DFT results

We ran r²SCAN on W3Ni2N (space group P4132) and found that its modulus of rigidity (G) is 170 GPa and its modulus of elasticity in tension is 435 GPa.
When La2MgHfO6 (space group P21/c) is calculated with r²SCAN, the modulus of rigidity (G) is 80 GPa and the modulus of elasticity in tension is 205 GPa.
We ran r²SCAN on tetragonal Rb2ZnSiTe4 (space group I-42m) and found that its modulus of rigidity (G) is 11 GPa and its modulus of elasticity in tension is 29 GPa.
We ran r²SCAN on ThMn7Pt24 (space group P4/mmm) and found that its modulus of rigidity (G) is 66 GPa and its modulus of elasticity in tension is 180 GPa.